Computed values

r2SCAN meta-GGA predicts that a Ca-for-K substitution in CsKIn$_{2}$Pb$_{2}$ intermetallic [P4mm, No. 99] (1 in 4) (remark: doubtful) has an electronic density of states near the Fermi level (within about 0.4 eV) of 0.207 states/eV per atom. r2SCAN+rVV10 predicts that Ni substituting for Pd (5-fold site) in MgPd4Sn2 [R-3m] (1 in 16) has an electronic density of states near the Fermi level (within about 0.4 eV) of 0.458 states/eV per atom. r2SCAN-L predicts that magnesium iron phosphide (Mg$_{2}$Fe$_{3}$P) [R$\bar{3}$m, No. 166] (remark: not the ground state) has an electronic density of states near the Fermi level (within about 0.4 eV) of 0.679 states/eV per atom, a spin polarisation in the vicinity of the Fermi level of -42.58 % and a largest local magnetic moment (spin contribution) of 1.934 Bohr magnetons. r2SCAN meta-GGA predicts that neutral antisite Cu on the Zr sublattice in zirconium copper gallium germanide (ZrCuGaGe) [P4/nmm, No. 129] (32-atom cell) has an electronic density of states near the Fermi level (within about 0.4 eV) of 0.448 states/eV per atom. r2SCAN+rVV10 predicts that a Mo-for-Nb substitution (site 2 of 2) in C1 N4 Nb3 Ta2 [P$\bar{6}$m2, No. 187] (1 in 12) has an electronic density of states near the Fermi level (within about 0.4 eV) of 0.237 states/eV per atom. HSE06 hybrid DFT predicts that IrPtCo6Si4 [Pm] has an electronic density of states near the Fermi level (within about 0.4 eV) of 0.199 states/eV per atom, a spin polarisation in the vicinity of the Fermi level of -0.26 % and a largest local magnetic moment (spin contribution) of 1.770 Bohr magnetons. r2SCAN meta-GGA predicts that Ti2TaCo3 [P4/mmm] has an electronic density of states near the Fermi level (within about 0.4 eV) of 0.937 states/eV per atom. DFT-LDA gives magnesium aluminum boride (MgAlB$_{4}$) [P6/mmm, No. 191] an electronic density of states near the Fermi level (within about 0.4 eV) of 0.120 states/eV per atom. HISS gives Cd substituting for In (next to 1 In and 11 Pd) in Pd13In3 [Amm2] (1 in 6) an electronic density of states near the Fermi level (within about 0.4 eV) of 0.395 states/eV per atom. revTPSS predicts that tantalum ruthenium aluminum carbide (Ta$_{8}$RuAlC$_{6}$) [P$\bar{6}$m2, No. 187] has an electronic density of states near the Fermi level (within about 0.4 eV) of 0.354 states/eV per atom. r2SCAN meta-GGA predicts that a Pb-for-Si substitution in vanadium manganese silicide (V$_{3}$Mn$_{4}$Si) [R$\bar{3}$m, No. 166] (1 in 4) (remark: doubtful) has an electronic density of states near the Fermi level (within about 0.4 eV) of 0.548 states/eV per atom, a spin polarisation in the vicinity of the Fermi level of 20.63 %, a net spin magnetic moment per cell of 17.96 Bohr magnetons and a largest local magnetic moment (spin contribution) of 2.700 Bohr magnetons. r2SCAN meta-GGA predicts that manganese silicide (Mn$_{3}$Si) [P4/mmm, No. 123] has an electronic density of states near the Fermi level (within about 0.4 eV) of 0.750 states/eV per atom, a spin polarisation in the vicinity of the Fermi level of 2.55 % and a largest local magnetic moment (spin contribution) of 2.427 Bohr magnetons. When Mn3Si (D0_3, Fm-3m) is measured, the ordered moment is 1.72 μB (for Mn, 4.2 K, C site). vdW-DF2 gives strontium bismuth oxide (Sr$_{10}$Bi$_{4}$O$_{3}$) [I4/mmm, No. 139] an electronic density of states near the Fermi level (within about 0.4 eV) of 0.476 states/eV per atom. r2SCAN meta-GGA gives Pt2ZnGe [P21/m] an electronic density of states near the Fermi level (within about 0.4 eV) of 0.272 states/eV per atom. DFT (PBEsol) gives a Co-for-Ru substitution (site 5 of 7) in Ru$_{7}$Rh$_{2}$Ni intermetallic [P3m1, No. 156] (14.3% Co) an electronic density of states near the Fermi level (within about 0.4 eV) of 1.093 states/eV per atom, a spin polarisation in the vicinity of the Fermi level of -2.04 %, a net spin magnetic moment per cell of 1.913 Bohr magnetons and a largest local magnetic moment (spin contribution) of 1.474 Bohr magnetons. SCAN gives Hf substituting for Ta in TaNbMoP3 [P3m1] (1 in 4) an electronic density of states near the Fermi level (within about 0.4 eV) of 0.329 states/eV per atom. r2SCAN meta-GGA predicts that an Al-for-Zn substitution in Cu$_{4}$Zn$_{3}$ intermetallic [R$\bar{3}$, No. 148] (16.7% Al) has an electronic density of states near the Fermi level (within about 0.4 eV) of 0.242 states/eV per atom. DFT (PBEsol) predicts that a Li-for-Zn substitution in UNi$_{4}$Zn intermetallic [F$\bar{4}$3m, No. 216] (1 in 4) has an electronic density of states near the Fermi level (within about 0.4 eV) of 1.336 states/eV per atom. DFT (PBEsol) predicts that a neutral Cu vacancy in strontium copper iron arsenide (Sr$_{3}$Cu$_{2}$Fe$_{2}$As$_{4}$) [P$\bar{3}$m1, No. 164] (33-atom cell) has an electronic density of states near the Fermi level (within about 0.4 eV) of 0.562 states/eV per atom, a spin polarisation in the vicinity of the Fermi level of -34.77 %, a net spin magnetic moment per cell of 13.39 Bohr magnetons and a largest local magnetic moment (spin contribution) of 2.173 Bohr magnetons. WC gives Sr2Pd3ZnSi4 [P-4m2] an electronic density of states near the Fermi level (within about 0.4 eV) of 0.410 states/eV per atom. r2SCAN+SOC gives a Hf-for-vanadium substitution in Ge1 Si1 Ti2 V2 [P4mm, No. 99] (1 in 8) an electronic density of states near the Fermi level (within about 0.4 eV) of 0.598 states/eV per atom. BEEF-vdW gives a neutral S vacancy in gersdorffite (NiAsS) [P2$_{1}$3, No. 198] (24-atom cell) an electronic density of states near the Fermi level (within about 0.4 eV) of 0.500 states/eV per atom. AM05 predicts that Ge1 Mn2 Si1 Sr1 [Cmcm, No. 63] has an electronic density of states near the Fermi level (within about 0.4 eV) of 0.633 states/eV per atom, a spin polarisation in the vicinity of the Fermi level of -34.54 %, a largest local magnetic moment (spin contribution) of 2.032 Bohr magnetons and an energy relative to the composition-weighted average of SrMn$_{2}$Ge$_{2}$ and SrMn$_{2}$Si$_{2}$ in their I4/mmm forms of -1.028 meV per atom. r2SCAN meta-GGA predicts that V substituting for W in SrWGaO5 [C2/c] (1 in 4) (remark: doubtful) has an electronic density of states near the Fermi level (within about 0.4 eV) of 0.164 states/eV per atom, a spin polarisation in the vicinity of the Fermi level of 48.33 % and a net spin magnetic moment per cell of 2.998 Bohr magnetons.